HSE06 hybrid DFT run on orthorhombic Ga2MgPdLa [F222, #22] finished: density of states within about 0.2 eV of the Fermi energy = 0.664 states/eV per atom
r2SCAN+SOC run on PtAuAgIn [P42/mmc] finished: density of states within about 0.2 eV of the Fermi energy = 0.342 states/eV per atom
LDA (VWN) run on tetragonal GeP finished: density of states within about 0.2 eV of the Fermi energy = 0.215 states/eV per atom, average electron speed at the Fermi level = 14.31 10⁵ m/s
HSE06 hybrid DFT run on L21 InNi2Sc finished: density of states within about 0.2 eV of the Fermi energy = 0.441 states/eV per atom, average electron speed at the Fermi level = 6.921 10⁵ m/s